DFT results

Calculations on threefold-coordinated Si atom bonded to two Si and one O, close to the Al2O3/Si(001) interface (0.6 Å into the Si from interface 2, the lower (001) face of Si against Al2O3, total charge 0, reaction: Si• + HF → Si-F + H) with r²SCAN + transition-state theory with a kT/h prefactor (remark: one path at one site in one model; the released atom ends up bonded, not free; an end point may not be fully relaxed; more than one step, with one saddle converged; not checked against measurements) yield a log10(k_reverse [s⁻¹]) at 125 °C, incl. ZPE of -9.3 and a log10(k_reverse [s⁻¹]) at 400 °C, incl. ZPE of 0.0.